DFT results

Calculations on half-Heusler TiPtSn with r2SCAN meta-GGA yield a band gap's slope at 300 K (by thermal expansion) of -0.02 meV/K, a band gap's zero point shift (by thermal expansion) of -3 meV and a band gap's shift at 300 K (by thermal expansion) of -8 meV.

With r2SCAN meta-GGA, we obtain for CaScAlSiO6 [C2, monoclinic] (remark: signs depend on the cell's orientation) a Pockels coefficient (r32) of 0.55 pm/V, a Pockels coefficient (r43) of 0.53 pm/V, a Pockels coefficient (r22) of 0.35 pm/V, a Pockels coefficient (r63) of 0.19 pm/V, a Pockels coefficient (r52) of 0.12 pm/V and a Pockels coefficient (r61) of 0.06 pm/V.

With r2SCAN+U+rVV10, we obtain for CsTl2MnCl5 [I4/mcm, tetragonal] a mean phonon frequency (Cs) of 59 cm-1, a mean phonon frequency (Tl) of 41 cm-1, a mean phonon frequency (Mn) of 172 cm-1 and a mean phonon frequency (Cl) of 132 cm-1.

With r2SCAN+rVV10, we obtain for BaSrAs4 [Pm, monoclinic] (T = 600 K) a median free path (heat carriers) of 7.5 nm, a median speed (heat carriers) of 1.9 km/s and a median lifetime (heat carriers) of 3.9 ps.

Calculations on beta-lithium gallium oxide with r2SCAN meta-GGA yield an elastic constant (C44) of 53.0 GPa, an elastic constant (C55) of 44.6 GPa and an elastic constant (C66) of 53.8 GPa.

Calculations on V2O3(SeO4)2 [C2/c, monoclinic] with r2SCAN meta-GGA yield a nearest neighbours (V–O) of 1.56 Å and a nearest neighbours (Se–O) of 1.61 Å.

With r2SCAN meta-GGA, we obtain for SrPbCdO2Br2 [Cm, monoclinic] a rms displacement at 298 K (Br, a) of 0.143 Å, a rms displacement at 298 K (Br, b) of 0.126 Å and a rms displacement at 298 K (Br, c) of 0.127 Å.

Calculations on ThRu4P12 [Im-3] (at 300 K) with r2SCAN meta-GGA yield a cubic forces at classical thermal displacements percent of harmonic of 12, a four phonon percent of heat carrying phonons scattering of 6 and a tunnelling percent of conductivity of 2.

With HSE06 hybrid DFT, we obtain for the Se 3d5/2 core level of Sm2SiO4Se [Pbcm] a binding energy from the valence band top of 52.02 eV.

With r2SCAN+rVV10, we obtain for C14H10Li2O6 [P2_1/c, monoclinic] a mean on site force constant (Li) of 90 N/m, a mean on site force constant (H) of 239 N/m, a mean on site force constant (C) of 772 N/m and a mean on site force constant (O) of 449 N/m.

Calculations on hole-type charge carriers in Ag2SnTeS2 [Cmc2_1, orthorhombic] with HSE06 + SOC yield a highest power factor over relaxation time (300 K) of 8.3 ×10¹⁰ W/(m K² s), a highest power factor over relaxation time (600 K) of 24 ×10¹⁰ W/(m K² s) and a highest power factor over relaxation time (900 K) of 38 ×10¹⁰ W/(m K² s).

Calculations on La3Si6N11 [P4bm, tetragonal] with r2SCAN meta-GGA (remark: signs depend on the cell's orientation) yield a Pockels coefficient (r33) of -2.16 pm/V, a Pockels coefficient (r13) of -2.01 pm/V and a Pockels coefficient (r51) of -0.82 pm/V.